DFT results

Calculations on MoF6 adsorbed on a full inhibitor layer of butylphosphonic acid (bound by BuPO3H2 + OH* → PC4H10O3* + H2O; 3.4 per nm²) on amorphous SiO2 with 4.1 OH per nm² (1.45 nm² cell) with optB88-vdW//r2SCAN+rVV10 (remark: not checked against measurements; one patch of a glass that a learned potential made; the slab has a lower form) yield a molecular E_ads, negative for exothermic adsorption of -0.92 eV. Calculations on tetrakis(dimethylamido)hafnium adsorbed on a full inhibitor layer of N,N-dimethylaniline (bound by PhNMe2 → C8H10N* + ½ H2; 2.0 per nm²) on clean (110) facet of W (surface cell area 1.48 nm²) with r2SCAN+rVV10 (remark: not checked against measurements) yield a molecular E_ads, negative for exothermic adsorption of -0.91 eV. Calculations on bis(cyclopentadienyl)ruthenium adsorbed on a full inhibitor layer of acetylacetone (enol) (bound by Hacac → C5H7O2* + ½ H2; 2.5 per nm²), less one molecule per cell, on bare Ru(0001) (1.57 nm² cell) with optB88-vdW//r2SCAN+rVV10 (remark: not checked against measurements) yield a molecular E_ads, negative for exothermic adsorption of -0.87 eV. With rev-vdW-DF2//r2SCAN+rVV10, we obtain for Mo(CO)6 adsorbed on a full inhibitor layer of trimethoxy(propyl)silane (bound by Si(nPr)(OMe)3 → SiC5H13O2* + CH2O* + ½ H2; 2.0 per nm²), less one molecule per cell, on clean (110) facet of Mo (surface cell area 1.54 nm²) (remark: not checked against measurements; the adsorbed molecule has taken so much charge that it has all but reacted; the inhibitors move aside, over an unknown barrier) a molecular E_ads, negative for exothermic adsorption of -4.97 eV. Calculations on dichlorobis(cyclopentadienyl)hafnium adsorbed on a full inhibitor layer of bis(dimethylamino)dimethylsilane (bound by SiMe2(NMe2)2 + H* → SiC4H12N* + C2H7N; 1.7 per nm²), less one molecule per cell, on amorphous HfO2 with 6.7 OH per nm² (1.19 nm² cell) with r2SCAN+rVV10 (remark: not checked against measurements; one patch of a glass that a learned potential made) yield a molecular E_ads, negative for exothermic adsorption of -1.31 eV. Calculations on H2 adsorbed on a full inhibitor layer of hexamethyldisilazane (bound by SiMe3(NHSiMe3) + H* → SiC3H9* + SiC3H11N; 2.7 per nm²) on amorphous Al2O3 with 7.2 OH per nm² (1.11 nm² cell) with optB88-vdW//r2SCAN+rVV10 (remark: r2SCAN+rVV10 missed its lab check on layers' densities and losses; one patch of a glass that a learned potential made; the slab has a lower form) yield a molecular E_ads, negative for exothermic adsorption of -0.08 eV. With r2SCAN+rVV10, we obtain for (cyclopentadienyl)tris(dimethylamido)hafnium adsorbed on amorphous Ta₂O₅ film surface with an areal OH density of 4.7/nm² (surface cell area 1.27 nm²) (remark: not checked against measurements; one patch of a glass that a learned potential made; the slab has a lower form) a molecular E_ads, negative for exothermic adsorption of -2.04 eV. Calculations on bis(ethylcyclopentadienyl)ruthenium adsorbed on a full inhibitor layer of 3-hexyne (bound by hexyne + H* → C6H11*; 3.0 per nm²) on m-ZrO₂(1̄11) hydroxylated with 4.5 bridging OH nm⁻² (surface cell area 1.33 nm²) with r2SCAN+rVV10 (remark: not checked against measurements) yield a molecular E_ads, negative for exothermic adsorption of -0.68 eV.